Within MS1, ordered Mg₀.₅Zn₀.₅SnP₂O₈ (C2/m, #12) (remark: doubtful: it includes the strain energy of another functional's geometry) is found to have a ΔE_mix vs. C2/m MgSnP₂O₈ and C2/m ZnSnP₂O₈ of 0.887 meV atom⁻¹.